crystal	symmetry	case	theory	remark	result
silver cyanide	R3m	-	HSE06+D3	doubtful: it relaxed to a cell whose proportions differ from the given one's by over 8%	C44 0.25 GPa
Na2AgF3	P-3m1	-	PET-MAD-S 1.6+D3(BJ) (machine-learned potential)	-	C44 8.96 GPa; Voigt-Reuss-Hill Poisson ratio ν_VRH 0.386
Fe2NbBa3S9	P-3m1	-	PET-OMat-S (machine-learned potential)	-	C44 15.76 GPa; Voigt-Reuss-Hill Poisson ratio ν_VRH 0.342; longitudinal acoustic velocity (polycrystalline average) 4.434 km s⁻¹; polycrystalline transverse sound velocity 2.175 km s⁻¹; Debye temperature from elastic wave velocities 258.3 K
Co8TaW2Ti	P3m1	-	EAM (force field)	-	C44 53.62 GPa; Voigt-Reuss-Hill Poisson ratio ν_VRH 0.347; longitudinal acoustic velocity (polycrystalline average) 5.021 km s⁻¹; polycrystalline transverse sound velocity 2.430 km s⁻¹; Debye temperature from elastic wave velocities 346.5 K
Mg2Hg6S5Se3	P3m1	-	PET-OMat-S (machine-learned potential)	-	C44 14.59 GPa; Voigt-Reuss-Hill Poisson ratio ν_VRH 0.344; longitudinal acoustic velocity (polycrystalline average) 3.308 km s⁻¹; polycrystalline transverse sound velocity 1.613 km s⁻¹; Debye temperature from elastic wave velocities 179.1 K
Al2Fe3Si	P-3m1	-	SevenNet-l3i5 (machine-learned potential)	-	C44 96.98 GPa; Voigt-Reuss-Hill Poisson ratio ν_VRH 0.292; longitudinal acoustic velocity (polycrystalline average) 7.846 km s⁻¹; polycrystalline transverse sound velocity 4.251 km s⁻¹; Debye temperature from elastic wave velocities 630.7 K
Ga5AsSb4	I-4	in the In5AsSb4 lattice	DFT (PBEsol)	-	C44 25.47 GPa; Voigt-Reuss-Hill Poisson ratio ν_VRH 0.046; longitudinal acoustic velocity (polycrystalline average) 3.246 km s⁻¹; polycrystalline transverse sound velocity 2.239 km s⁻¹; Debye temperature from elastic wave velocities 225.5 K
InCsS2	R-3m	-	MACE-MPA-0 (machine-learned potential)	-	C44 19.28 GPa; Voigt-Reuss-Hill Poisson ratio ν_VRH 0.303; longitudinal acoustic velocity (polycrystalline average) 3.870 km s⁻¹; polycrystalline transverse sound velocity 2.056 km s⁻¹; Debye temperature from elastic wave velocities 226.0 K
AlTi4N4	I4/m	-	PET-OMat-S (machine-learned potential)	-	C44 137.6 GPa; Voigt-Reuss-Hill Poisson ratio ν_VRH 0.246; longitudinal acoustic velocity (polycrystalline average) 8.939 km s⁻¹; polycrystalline transverse sound velocity 5.185 km s⁻¹; Debye temperature from elastic wave velocities 783.2 K
PtZr6Se2	P-62m	-	SevenNet-l3i5 (machine-learned potential)	-	C44 52.63 GPa; Voigt-Reuss-Hill Poisson ratio ν_VRH 0.359; longitudinal acoustic velocity (polycrystalline average) 4.591 km s⁻¹; polycrystalline transverse sound velocity 2.150 km s⁻¹; Debye temperature from elastic wave velocities 263.9 K
Ag3Ni	P4/nmm	-	EAM (force field)	-	C44 50.84 GPa; Voigt-Reuss-Hill Poisson ratio ν_VRH 0.362; longitudinal acoustic velocity (polycrystalline average) 3.858 km s⁻¹; polycrystalline transverse sound velocity 1.796 km s⁻¹; Debye temperature from elastic wave velocities 240.0 K
MgBi2O6	P-421m	-	SevenNet-0 (machine-learned potential)	-	C44 36.00 GPa; Voigt-Reuss-Hill Poisson ratio ν_VRH 0.325
V2ScB6	P6/mmm	P6/mmm-ordered, unlike-pair fraction 42%	PET-OMat-S (machine-learned potential)	-	C44 227.2 GPa; highest zone-center phonon frequency of the computed cell 913.9 cm^-1; total energy minus that of the P6/mmm configuration in which 50% of pairs are unlike -12.39 meV per atom; Voigt-Reuss-Hill Poisson ratio ν_VRH 0.137; longitudinal acoustic velocity (polycrystalline average) 10.83 km s⁻¹; polycrystalline transverse sound velocity 7.025 km s⁻¹
AgAlSnO4	I-4	-	MACE-MPA-0 (machine-learned potential)	-	C44 18.46 GPa; Voigt-Reuss-Hill Poisson ratio ν_VRH 0.335; longitudinal acoustic velocity (polycrystalline average) 3.793 km s⁻¹; polycrystalline transverse sound velocity 1.891 km s⁻¹; Debye temperature from elastic wave velocities 247.0 K
ZrTi5VN7	R3m	-	SevenNet-l3i5 (machine-learned potential)	-	C44 139.7 GPa; Voigt-Reuss-Hill Poisson ratio ν_VRH 0.317; longitudinal acoustic velocity (polycrystalline average) 8.763 km s⁻¹; polycrystalline transverse sound velocity 4.538 km s⁻¹; Debye temperature from elastic wave velocities 706.6 K
Bi2AuK2Cs3	R-3m	-	PET-OMat-S (machine-learned potential)	-	C44 3.81 GPa; Voigt-Reuss-Hill Poisson ratio ν_VRH 0.289; longitudinal acoustic velocity (polycrystalline average) 2.005 km s⁻¹; polycrystalline transverse sound velocity 1.092 km s⁻¹; Debye temperature from elastic wave velocities 101.9 K
GaFeRbF6	P312	-	MACE-MPA-0 (machine-learned potential)	-	C44 11.37 GPa; Voigt-Reuss-Hill Poisson ratio ν_VRH 0.326; longitudinal acoustic velocity (polycrystalline average) 3.720 km s⁻¹; polycrystalline transverse sound velocity 1.891 km s⁻¹; Debye temperature from elastic wave velocities 242.8 K
Mg4Au3Sn	R-3m	-	SevenNet-l3i5 (machine-learned potential)	-	C44 5.25 GPa; Voigt-Reuss-Hill Poisson ratio ν_VRH 0.451; longitudinal acoustic velocity (polycrystalline average) 2.991 km s⁻¹; polycrystalline transverse sound velocity 0.891 km s⁻¹; Debye temperature from elastic wave velocities 112.5 K
PuRbCO5	P6_3/mmc	-	MACE-MPA-0 (machine-learned potential)	-	C44 15.00 GPa; Voigt-Reuss-Hill Poisson ratio ν_VRH 0.245; longitudinal acoustic velocity (polycrystalline average) 3.425 km s⁻¹; polycrystalline transverse sound velocity 1.990 km s⁻¹; Debye temperature from elastic wave velocities 258.2 K
ditantalum silicide	I4/mmm	-	PET-OMat-S (machine-learned potential)	-	C44 73.33 GPa; Voigt-Reuss-Hill Poisson ratio ν_VRH 0.317; longitudinal acoustic velocity (polycrystalline average) 4.784 km s⁻¹; polycrystalline transverse sound velocity 2.477 km s⁻¹; Debye temperature from elastic wave velocities 323.4 K
Ag5SbO4S	P4/nmm	-	SevenNet-l3i5 (machine-learned potential)	-	C44 1.61 GPa; Voigt-Reuss-Hill Poisson ratio ν_VRH 0.444
WVO4	I41md	-	MACE-MPA-0 (machine-learned potential)	doubtful: it relaxed to a cell whose proportions differ from the given one's by over 8%	C44 78.29 GPa; Voigt-Reuss-Hill Poisson ratio ν_VRH 0.315; longitudinal acoustic velocity (polycrystalline average) 6.171 km s⁻¹; polycrystalline transverse sound velocity 3.205 km s⁻¹; Debye temperature from elastic wave velocities 473.1 K
C14 Co3Mo2Si	-	in the Mn2Co3Si lattice	r2SCAN meta-GGA	-	C44 121.3 GPa; Voigt-Reuss-Hill Poisson ratio ν_VRH 0.258; longitudinal acoustic velocity (polycrystalline average) 7.039 km s⁻¹; polycrystalline transverse sound velocity 4.020 km s⁻¹; Debye temperature from elastic wave velocities 578.3 K
ZnAg2SiO4	I-4	-	SevenNet-0 (machine-learned potential)	-	C44 13.05 GPa; Voigt-Reuss-Hill Poisson ratio ν_VRH 0.430; longitudinal acoustic velocity (polycrystalline average) 4.557 km s⁻¹; polycrystalline transverse sound velocity 1.599 km s⁻¹; Debye temperature from elastic wave velocities 227.4 K